DFT results

Q: What does derived from G0W0 with the Bethe-Salpeter equation (from r2SCAN) give for tetragonal NaLiS (P4/nmm)?
A: The calculated mismatch between the optical gap and 5.2 eV is 0.13 eV.